DFT results

Within r2SCAN+rVV10, monoclinic SbSI in #12 is found to have a total magnetic moment per atom of 0.00 Bohr magnetons per atom. monoclinic K3Au4Zn5 intermetallic in #8 was studied in r2SCAN+rVV10, where its mean atomic volume equals 25.5 Å³/atom. Within DFT (r2SCAN), rhombohedral YI3 (yttrium iodide) in #148 is found to have a high-frequency relative permittivity of 4.11. Within PBEsol, Reuss's bound at 300 K, BeB2C2 in Pmmn is found to have a PBEsol Reuss bulk modulus K_R at room temperature of 163.5 GPa. Within isotropic Eliashberg theory in PBEsol, tetragonal Zr3Nb4Zn intermetallic in #123 is found to have an isotropic Migdal–Eliashberg critical temperature of 8.7 K. Within isotropic Eliashberg theory in r2SCAN, MoAlB MAB phase in Cmcm is found to have a superconducting critical temperature T_c (isotropic Migdal–Eliashberg, r2SCAN) of 0.0 K. Sn2Sb12P7 in P-3 was studied in DFT (r2SCAN), where its density ρ equals 5.69 g/cc, its energy relative to competing phases equals 175 meV/atom, its cohesion energy equals 2.73 eV/atom and its DOS(E_F) equals 0.37 per eV per atom. NaSnP in P63mc was studied in DFT (r2SCAN), where its density ρ equals 3.74 g/cc, its energy relative to competing phases equals -45 meV/atom and its cohesion energy equals 2.97 eV/atom. Within r2SCAN+rVV10, tetragonal Ca(SCN)2 in #137 is found to have an ε_s of 8.0. NaLaO2 in R-3m was studied in r2SCAN+rVV10, where its E_f equals -2.88 eV/atom. Within r2SCAN+rVV10, monoclinic CrMoO6 (chromium molybdenum oxide) in #5 is found to have a theoretical E_g of 1.75 eV. B2 ScMg in #221 was studied in DFT (PBEsol), where its logarithmically averaged phonon energy ħω_log equals 16.4 meV and its electron–phonon coupling constant times mean square phonon energy equals 136 meV². Within r2SCAN+rVV10, rhombohedral Li2HfS3 (lithium hafnium sulfide) in #148 is found to have a mean atomic volume of 17.5 Å³/atom. tetragonal PbLaO2Cl in #123 was studied in DFT (r2SCAN), where its density ρ equals 6.43 g/cc and its cohesion energy equals 5.24 eV/atom. orthorhombic NaCuO2 (sodium copper oxide) in #62 (temperature: 300) was studied in DFT (r2SCAN), where its lattice thermal conductivity along the most conductive direction at room temperature (BTE, r2SCAN) equals 32.17 W/m-K, its minimum over directions of the r2SCAN lattice thermal conductivity (LTC) at room temperature equals 3.49 W/m-K, its lattice thermal conductivity anisotropy κ_max/κ_min at room temperature (r2SCAN) equals 9.2, its average LTC at room temperature excluding isotope scattering, from r2SCAN Boltzmann transport calculations equals 13.32 W/m-K, its mode-averaged phonon linewidth normalized by frequency at room temperature with the r2SCAN meta-GGA equals 2.0 % and its wave-like tunneling fraction of the lattice thermal conductivity at room temperature from the Boltzmann transport equation with r2SCAN equals 3 %. Within DFT (PBEsol), tetragonal La5Ru2Bi intermetallic in #140 is found to have a current spin polarisation (positive for majority spin) of 0.0 %.